When Nb2MoSe (No. 99) is calculated with r2SCAN, the ρ_calc is 8.05 g/cm³, the energy relative to competing phases is 77 meV per atom, the atomisation energy per atom is 5.70 eV/atom and the N(EF) is 0.68 per eV per atom.

When WMoO6 (P21/c) is calculated with r2SCAN+U, the ρ_calc is 5.87 g/cm³ and the energy relative to competing phases is 3 meV per atom.

We ran r2SCAN+rVV10 on Ru2GaGe (No. 225) and found that its ρ_calc is 10.70 g/cm³, its energy relative to competing phases is -3 meV per atom, its atomisation energy per atom is 5.44 eV/atom and its N(EF) is 0.47 per eV per atom.

When FeGaRh2O6 (No. 7) is calculated with r2SCAN+U, the ρ_calc is 6.91 g/cm³ and the energy relative to competing phases is 18 meV per atom.

When SbBr4 (No. 227) is calculated with r2SCAN+rVV10, the ρ_calc is 4.25 g/cm³, the energy relative to competing phases is 125 meV per atom, the atomisation energy per atom is 2.15 eV/atom and the N(EF) is 0.53 per eV per atom.

In experiments on CdSe (F-43m), the density is 5.66 g/cm³ (zinc blende). In experiments on CdSe (P63mc), the cohesive energy is 2.46 eV per atom (Born-Haber cycle). When zinc-blende CdSe (No. 216) is calculated with r2SCAN, the ρ_calc is 5.51 g/cm³, the energy relative to competing phases is -415 meV per atom and the atomisation energy per atom is 2.56 eV/atom.

We ran r2SCAN+rVV10 on SbSiSe3 (No. 148) and found that its ρ_calc is 4.86 g/cm³, its energy relative to competing phases is 24 meV per atom and its atomisation energy per atom is 3.52 eV/atom.

In experiments on WS2 (P63/mmc), the cohesive energy is 5.78 eV per atom. In experiments on WS2 (tungstenite, hexagonal, P63/mmc), the density is 7.5 g/cm³ (283 K). When WS2 (P-62c) is calculated with r2SCAN+rVV10, the ρ_calc is 7.27 g/cm³, the energy relative to competing phases is 13 meV per atom and the atomisation energy per atom is 5.75 eV/atom.